Formula, Space group, Case, Theory, Remark, Result
ordered Zr0.5Ti0.5B2(11-20), "P6/mmm, no. 191", film 9.3 angstroms in thickness, HSE12s, doubtful: it includes the strain energy of another functional's geometry, surface energy 4.11 J/m²
Zr3AlC2 MAX phase, "P63/mmc, no. 194", "point defect Cl_C, site fraction 1/12", DFT (r2SCAN), -, density of states within about 0.4 eV of the Fermi level 0.325 states/eV per atom
Na4UO5 (sodium uranium oxide), "I4/m, no. 87", "(001) surface plane, film 9.2 angstroms in thickness", hybrid DFT (HSE06), -, surface energy 0.52 J/m²
discandium carbide (Sc2C), "R-3m, no. 166", "(11-20) surface plane, film 13.2 angstroms in thickness", BEEF-vdW, -, density of states within about 0.2 eV of the Fermi level 0.792 states/eV per atom
YZr2Cu9, R-3m, "neutral Zr-on-Cu antisite (site 1 of 3), 36-atom cell, from the pure elements", PET-OMAD-S (machine-learned potential), -, formation energy 0.46 eV
TiW7, Im-3m, "Hf substituting for Ti, 1 in 4", MS-B86bl, doubtful: it includes the strain energy of another functional's geometry, substitution energy 0.59 eV
Cd5ZnSTe5, "Pmm2, no. 25", "point defect V_Cd^{0} (site 2 of 5), 24-atom supercell", DFT-PBEsol, doubtful, net spin moment of the cell 0.269 μB; largest spin moment on one atom 0.033 μB
CdHfF6 (cadmium hafnium fluoride), -, "film, in (001) orientation,, thickness ≈ 8 Å, H substituted for the outermost F", HSE12s, -, theoretical band gap 4.36 eV